AlN, B-vacancy pair (B$_\text{Al}$–V$_\text{N}$), charge 0, spin 1/2, about Cs symmetry, nucleus: B with 3 N at 1.60 to 1.62 Å, part of the defect and with the most spin
functional: HSE06 hybrid DFT
remark: in a test radical the isotropic part was over 25% off the all-electron value
isotropic ¹¹B hyperfine coupling a: 204 MHz
axial ¹¹B hyperfine coupling b (A∥ = a + 2b): 30.6 MHz

tetragonal polymorph of Hf$_{0.5}$Zr$_{0.5}$O$_{2}$ (P42/nmc) with 3.12% of its cation sites taken by Mg and 6.25% by Ta, stress-free, one quasi-random Zr15Hf14Ta2MgO64 cell
functional: DFT (PBEsol)
remark: the same calculation in r2SCAN+rVV10 missed its lab check; the tetragonal cell is distorted, and is tetragonal only on average
energy relative to the polar Pca21 phase: 44.2 meV per formula unit

beta-Ga$_{2}$O$_{3}$ (space group C2/m, #12), S-H pair (S$_\text{O}$–H$_\text{i}$), on the O site with 3 Ga neighbours at a mean 1.91 Å, net spin 0 μB at charge +3 and 1 μB at charge +2
functional: HSE06 hybrid DFT
remark: a lower electronic state was found; one charge is never the lowest (negative U); the pair isn't bound at some charges; one vibration describes it poorly; such values missed their lab check
Huang Rhys factor (charge +3, from the geometry of charge +2): 44
effective phonon energy (charge +3, along the +3/+2 configuration coordinate): 64 meV
effective phonon energy (charge +2, along the +3/+2 configuration coordinate): 36 meV

amorphous In-Ga-O with In:Ga = 1:1, O atom (bonded to 3 In and 1 Ga; to 2 In and 1 Ga without the defect; 3.29 Å from the defect) at interstitial H (charge +1; as a hydroxyl; nearest metals Ga at 2.3 Å, Ga at 2.5 Å, In at 2.7 Å, In at 2.8 Å and Ga at 3.3 Å)
functional: r2SCAN meta-GGA
remark: not checked against measurements; a learned potential made the glass; includes a lasting rearrangement of the glass; without the cell's charged background, about 0.2 eV higher per unit of positive charge; with the core hole its sign may differ
initial-state O 1s binding-energy shift (relative to its element's mean in the defect-free film): 0.39 eV
initial-state O 1s binding-energy shift (relative to the same atom without the defect): 0.18 eV